substitutional Ru on the Al sublattice at the Σ3 (112)/[11̄0] STGB in L1_2 Al₃Sc, one solute atom per 1.64 nm²
functional: GGA-PBEsol
remark: not checked against measurements
solute binding energy at the most stable site relative to a substitutional site in bulk Al₃Sc, negative if bound: -0.21 eV